| compound | system | method | remark | binding energy to the surface (negative if bound) [eV] |
|---|---|---|---|---|
| H$_2$/a-SiO$_2$ with 4.1 surface OH groups per nm² | non-dissociative adsorption, θ = 0.69 nm⁻² | r2SCAN+rVV10 | this method missed its lab check; one small patch, and a learned potential made the glass; the surface is metastable, as it has a lower form | -0.11 |